Calculated properties

Q: What does a mean-field microkinetic model on optB88-vdW//rev-vdW-DF2 (worse than guessing on published processes) give for thermal ALD of W on W(110) from WCl6, then NH3, then H2 (doses: 10 Pa for 2 s then 100 Pa for 10 s then 100 Pa for 10 s, with 5 s purges) (remark: this model missed its lab check; depends on steps whose barriers are unknown; saturation is unsure, as dense layers rebuild the surface; no growth of W; that may be false, as this functional puts deposition too far uphill)?
A: The net W gain per ALD cycle at a substrate temperature of 200 °C is 0.00 atoms/nm² and the net W gain per ALD cycle at a substrate temperature of 300 °C is 0.00 atoms/nm².